Computed values

Task: estimate the r²SCAN result for ScNiAs (space group F-43m, No. 216).
Answer: band-gap shift per unit pressure 4.5 meV/GPa, theoretical ∂Eg/∂(ln V) -0.58 eV, theoretical logarithmic volume derivative of the minimum direct bandgap -1.90 eV and hydrostatic bulk modulus 127 GPa

Task: estimate the r²SCAN+rVV10 result for Rb2K2BeP2 (space group R-3m).
Answer: band-gap shift per unit pressure 142 meV/GPa, theoretical ∂Eg/∂(ln V) -2.67 eV, theoretical logarithmic volume derivative of the minimum direct bandgap -3.10 eV and hydrostatic bulk modulus 18.8 GPa

Q: What does r²SCAN+rVV10 give for Al2Se2S (space group C2/m, No. 12)?
A: The band-gap shift per unit pressure is -64.1 meV/GPa, the theoretical ∂Eg/∂(ln V) is 1.77 eV, the theoretical logarithmic volume derivative of the minimum direct bandgap is 1.46 eV and the hydrostatic bulk modulus is 27.6 GPa.

Q: What does r²SCAN give for grandidierite (MgAl3SiO6(BO3))?
A: The band-gap shift per unit pressure is 27.6 meV/GPa, the theoretical ∂Eg/∂(ln V) is -4.15 eV, the theoretical logarithmic volume derivative of the minimum direct bandgap is -4.15 eV and the hydrostatic bulk modulus is 151 GPa.